| formula | system | theory | remark | result |
|---|---|---|---|---|
| rearranged form of amorphous Al2O3 with F | one impact of a neutral 25 eV Ar atom, incident along the normal, aimed at a point 0.1 Å from the middle of the widest gap between the top atoms, on a line that passes 0.39 Å from Al 1.4 Å below the top and 1.55 Å from O 0.9 Å below the top, slab at 0 K, depths below the host's highest atom, negative above it | r²SCAN molecular dynamics | one trajectory, not a mean; a learned potential made the glass | kinetic energy of the projectile (at 1.2 fs) 25.03 eV; kinetic energy of the projectile (at 7.1 fs) 25.02 eV; kinetic energy of the projectile (at 13 fs) 24.57 eV; kinetic energy of the projectile (at 19 fs) 21.53 eV; kinetic energy of the projectile (at 25.2 fs) 7.91 eV; kinetic energy of the projectile (at 28.2 fs) 2.45 eV |
| rearranged form of bare β-Si3N4(0001) | one impact of a neutral 25 eV N atom, incident along the normal, on a line that passes 1.78 Å from N 0.8 Å below the top and 0.46 Å from Si 1.9 Å below the top, slab at 0 K, depths below the host's highest atom, negative above it | r²SCAN molecular dynamics | one trajectory, not a mean | kinetic energy of the projectile (at 22.6 fs) 6.80 eV; kinetic energy of the projectile (at 29 fs) 7.08 eV; kinetic energy of the projectile (at 42.4 fs) 5.26 eV; kinetic energy of the projectile (at 93.9 fs) 1.01 eV; kinetic energy of the projectile (at 162.5 fs) 0.95 eV; kinetic energy of the projectile (at 219.4 fs) 0.15 eV |
| F-terminated Si(100)-(2×1) (one F per dimer atom) | one impact of a neutral 25 eV Xe atom, incident along the normal, on a line that passes 1.31 Å from Si 2.5 Å below the top and 0.63 Å from Si 3.9 Å below the top, slab at 0 K, depths below the host's highest atom, negative above it | r²SCAN molecular dynamics | one trajectory, not a mean | kinetic energy of the projectile (at 1.3 fs) 25.02 eV; kinetic energy of the projectile (at 11.6 fs) 24.95 eV; kinetic energy of the projectile (at 22.3 fs) 24.54 eV; kinetic energy of the projectile (at 33.2 fs) 23.41 eV; kinetic energy of the projectile (at 44.5 fs) 22.20 eV; kinetic energy of the projectile (at 55.9 fs) 21.71 eV |